β-Ta₂N, fluorine on the nitrogen site (site 1 of 2), 1-in-9 replacement / rev-vdW-DF2 / density of states within about 0.4 eV of the Fermi level 0.475 states/eV per atom
orthorhombic Co₄Al₁₃ (No. 58), silicon on the aluminum site (site 8 of 15), 1-in-78 replacement / DFT (LDA) / density of states within about 0.4 eV of the Fermi level 0.324 states/eV per atom
hexagonal BaAu₂Sn (No. 194) / optB88-vdW / density of states within about 0.4 eV of the Fermi level 0.537 states/eV per atom
Nb2VMo (F-43m) / DFT-r2SCAN / density of states within about 0.4 eV of the Fermi level 1.168 states/eV per atom
orthorhombic Ti₃VSi₂Ge₂ (No. 47), neutral antisite vanadium on the titanium sublattice (site 2 of 3), 32 atoms/cell / mBEEF / density of states within about 0.4 eV of the Fermi level 0.595 states/eV per atom
L12 NbRu3 (Pm-3m), Pd substituting for Ru, 1 in 24 / DFT-HSE06 / density of states within about 0.4 eV of the Fermi level 0.800 states/eV per atom
tetragonal Zr₄FeGa (No. 124), neutral gallium self-interstitial, 24 atoms/cell / DFT (LDA) / density of states within about 0.4 eV of the Fermi level 1.106 states/eV per atom
orthorhombic EuIn₂ (No. 74) / DFT-r2SCAN / density of states within about 0.4 eV of the Fermi level 1.416 states/eV per atom / spin polarisation near the Fermi level 81.50 % / largest spin moment on one atom 7.017 μB
ScPdNi4 (F-43m) / DFT-PBEsol / density of states within about 0.4 eV of the Fermi level 1.285 states/eV per atom
tetragonal Pt₉CuZn₂ (No. 123) / DFT-PBEsol / density of states within about 0.4 eV of the Fermi level 0.769 states/eV per atom / shear modulus (Hill average) 81.71 GPa / Young's modulus (Hill average) 221.1 GPa / elastic constant C11 324.7 GPa / elastic constant C12 212.1 GPa / elastic constant C13 214.4 GPa
LiBa3Ru2O9 (P-3m1), neutral O vacancy (next to 2 Ru), 30-atom cell / DFT-HSE06 / density of states within about 0.4 eV of the Fermi level 0.407 states/eV per atom
tetragonal LiUN₂ (No. 141) / DFT-r2SCAN / density of states within about 0.4 eV of the Fermi level 0.285 states/eV per atom / spin polarisation near the Fermi level 96.24 % / largest spin moment on one atom 1.075 μB
BaSn2Ge2 (I4/mmm), neutral C interstitial, 25-atom cell / DFT-PBEsol (remark: doubtful) / density of states within about 0.4 eV of the Fermi level 0.396 states/eV per atom
bcc Cr / PBEsol+U / density of states within about 0.4 eV of the Fermi level 0.682 states/eV per atom
tetragonal TiCo₂Ni (No. 123) / r2SCAN+rVV10 (remark: doubtful) / density of states within about 0.4 eV of the Fermi level 0.512 states/eV per atom / spin polarisation near the Fermi level -82.75 % / largest spin moment on one atom 1.341 μB
Pd3Ni3GeSi2 (P31m), Ga substituting for Si, 1 in 6 / DFT-PBEsol / density of states within about 0.4 eV of the Fermi level 0.325 states/eV per atom
orthorhombic Mg₂Pt₅Sb (No. 55), neutral interstitial helium, 32 atoms/cell / DFT-PBEsol / density of states within about 0.4 eV of the Fermi level 0.348 states/eV per atom
Mn2Ni3 (C2/m) / DFT-PBEsol / density of states within about 0.4 eV of the Fermi level 1.522 states/eV per atom / spin polarisation near the Fermi level -20.94 % / largest spin moment on one atom 0.532 μB
cubic W (No. 223) / AM05 / density of states within about 0.4 eV of the Fermi level 0.431 states/eV per atom
2H-NbS₂, germanium on the niobium site, 1-in-8 replacement / DFT (LDA) (remark: doubtful: the cells may differ in a second way, such as a distortion that only some of them made, so their differences needn't come from the stated change) / density of states within about 0.4 eV of the Fermi level 0.644 states/eV per atom
monoclinic Ti₇PtAg₄ (No. 12) / DFT-PBEsol / density of states within about 0.4 eV of the Fermi level 1.220 states/eV per atom / spin polarisation near the Fermi level 3.94 % / largest spin moment on one atom 0.618 μB
orthorhombic ZrNiSi (No. 62) / MS-PBEl / density of states within about 0.4 eV of the Fermi level 0.439 states/eV per atom
rhombohedral Hf₇Nb₁₃MoW₇C₂₁ (No. 146) / DFT-r2SCAN / density of states within about 0.4 eV of the Fermi level 0.308 states/eV per atom
orthorhombic Ni₂AgZnF₈ (No. 65), neutral fluorine vacancy (next to 1 Ag, 1 F and 2 Ni), 24 atoms/cell / DFT-PBEsol (remark: not the ground state) / density of states within about 0.4 eV of the Fermi level 0.570 states/eV per atom / spin polarisation near the Fermi level -44.81 % / net spin moment of the cell 7.946 μB / largest spin moment on one atom 1.689 μB
hexagonal Hf₄BiAsP₂ (No. 187), yttrium on the hafnium site (3-fold site), 1-in-16 replacement / DFT-PBEsol / density of states within about 0.4 eV of the Fermi level 0.358 states/eV per atom
rhombohedral Nb₂Fe₃Co (No. 166), gold on the cobalt site, 1-in-4 replacement / DFT-HSE06 / density of states within about 0.4 eV of the Fermi level 0.537 states/eV per atom / spin polarisation near the Fermi level 39.03 % / net spin moment of the cell 43.9 μB / largest spin moment on one atom 3.203 μB
tetragonal Mn₃CuAl₄ (No. 123), neutral aluminum vacancy (next to 4 Al, 4 Cu and 4 Mn), 32 atoms/cell / DFT-r2SCAN / density of states within about 0.4 eV of the Fermi level 0.471 states/eV per atom / spin polarisation near the Fermi level -26.78 % / net spin moment of the cell 33.67 μB / largest spin moment on one atom 3.114 μB
orthorhombic Sc₃PtC (No. 74) / BEEF-vdW / density of states within about 0.4 eV of the Fermi level 0.876 states/eV per atom
Pd7In (Fm-3m), Zn substituting for In, 1 in 4 / DFT-HSE06 / density of states within about 0.4 eV of the Fermi level 0.924 states/eV per atom
orthorhombic Hf₂Ta₂TeSe (No. 74) / rVV10 / density of states within about 0.4 eV of the Fermi level 0.633 states/eV per atom / energy of mixing from HfTaSe and HfTaTe in the P4/nmm structure 1.230 meV/atom
tetragonal TaPd (No. 129) / MS-PBEl / density of states within about 0.4 eV of the Fermi level 0.562 states/eV per atom
tetragonal MgV₂Ga₄ (No. 139) / HISS / density of states within about 0.4 eV of the Fermi level 0.360 states/eV per atom